Computed values

Task: estimate the r²SCAN ΔSCF on r²SCAN+rVV10 geometries result for an In atom (in C10H14InO4; bonded to 4 O, and to 2 O of the surface) of the adsorbed product of the step O-H* + In(acac)3 → O-In(acac)2* + Hacac on amorphous InGaZnO4 with 6.9 OH per nm² (coverage 0.86 per nm²) (remark: its lab check passed, but had no case like this; one small patch, and a learned potential made the glass; the surface is metastable, as it has a lower form; the product may have lower forms).
Answer: core-level In 3d5/2 binding-energy shift (relative to the substrate's own line) 0.52 eV, initial-state part of the In 3d5/2 shift (relative to the substrate's own line) 0.12 eV and final-state (screening) part of the In 3d5/2 shift (relative to the substrate's own line) 0.40 eV

Task: estimate the PBEsol ΔSCF on r²SCAN+rVV10 geometries result for a surface In atom (bonded to 5 O, and to Cl of the adsorbate; 1.0 Å below the adsorbate-free surface's top heavy atom; one of 2 alike) beside the adsorbed product of the step HfCl4 → HfCl3* + Cl* on (111)-oriented bixbyite In2O3 with a bare surface (θ = 0.56 nm⁻²) (remark: its lab check passed, but had no case like this; the product may have lower forms).
Answer: core-level In 3d5/2 binding-energy shift (relative to the substrate's own line) 0.09 eV

Task: estimate the r²SCAN ΔSCF on r²SCAN+rVV10 geometries result for a surface In atom (bonded to 3 P, and to Cl of the adsorbate; 0.2 Å below the adsorbate-free surface's top heavy atom) beside reacted Cl2 (split into Cl (on In) and Cl (on P)) on clean (110) surface of InP (θ = 0.68 nm⁻²) (remark: its lab check passed, but had no case like this; other products may be lower).
Answer: core-level In 3d5/2 binding-energy shift (relative to the substrate's own line) 0.00 eV, initial-state part of the In 3d5/2 shift (relative to the substrate's own line) -0.30 eV and final-state (screening) part of the In 3d5/2 shift (relative to the substrate's own line) 0.30 eV

Task: estimate the HSE06 ΔSCF on r²SCAN+rVV10 geometries result for an In atom (bonded to 3 Cl, and to O of the surface) of intact adsorbed InCl3 on amorphous SiO2 with 4.1 OH per nm² (coverage 0.69 per nm²) (remark: not checked against measurements; one small patch, and a learned potential made the glass; the surface is metastable, as it has a lower form).
Answer: core-level In 3d5/2 binding-energy shift (relative to In bonded to 3 Cl in gaseous InCl3) -1.55 eV

Q: What does r²SCAN ΔSCF on r²SCAN+rVV10 geometries give for an In atom (bonded to 3 C, and to O of the surface) of intact adsorbed InEt3 on (0001)-oriented α-Al2O3 with its surface hydroxylated to 15.3 bridging OH per nm² (θ = 0.73 nm⁻²) (remark: not checked against measurements)?
A: The core-level In 3d5/2 binding-energy shift (relative to In bonded to 3 C in gaseous InEt3) is -1.94 eV, the initial-state part of the In 3d5/2 shift (relative to In bonded to 3 C in gaseous InEt3) is -1.02 eV and the final-state (screening) part of the In 3d5/2 shift (relative to In bonded to 3 C in gaseous InEt3) is -0.92 eV.